Calculated properties

MVS run on orthorhombic Pt₂PdAl intermetallic (No. 69) finished: density of states within about 0.4 eV of the Fermi energy = 0.510 states/eV per atom
r²SCAN+rVV10 run on rhombohedral strontium yttrium selenide (SrY₄Se₅) (No. 166) finished: density of states within about 0.4 eV of the Fermi energy = 0.395 states/eV per atom
rVV10 run on trigonal Al₂Mg₂Se₃Te₂ (No. 164) finished: volume per atom = 26.9 Å^3/atom
optPBE-vdW run on tetragonal scandium rhodium cobalt silicide (ScRhCoSi₂) (No. 119), (100) slab, d_slab = 5.8 Å (remark: doubtful: it includes the strain energy of another functional's geometry) finished: surface energy γ = 2.13 J m-2
LDA run on tetragonal Mg₅La₄Y intermetallic (No. 123), (110) slab, d_slab = 11.0 Å finished: work function φ = 3.31 eV
r²SCAN+rVV10 run on hexagonal V₄Pd₃ intermetallic (No. 191) finished: computed band gap = 0.00 eV
WC run on CaLaZn (I4mm), (100) surface, 5.4 Å film finished: density of states within about 0.2 eV of the Fermi energy = 0.910 states/eV per atom
HSE06 run on tetragonal TaZn₈ intermetallic (No. 139) finished: density of states within about 0.2 eV of the Fermi energy = 0.337 states/eV per atom